Computed values

B11 TiAu by DFT (PBEsol) → formation enthalpy -0.47 eV per atom
Y2HgTe (space group Cmcm, #63) by r²SCAN+rVV10 → formation enthalpy -1.11 eV per atom
RuP3 (space group P-1, #2) by hybrid DFT (HSE06) → formation enthalpy -0.71 eV per atom
ErMnSi (space group Pnma) by DFT (r2SCAN) → formation enthalpy -0.68 eV per atom
IrBe4Al (space group F-43m, #216) by DFT (r2SCAN) → formation enthalpy -0.63 eV per atom
SrCoGe2O6 (space group C2/c) by hybrid DFT (HSE06) → formation enthalpy -2.02 eV per atom
LuBi15V16O64 (space group I-4m2), no spin by DFT (r2SCAN) → formation enthalpy -2.19 eV per atom
Pb16HfTi7O32 (space group Cm, #8) by r²SCANh → formation enthalpy -2.07 eV per atom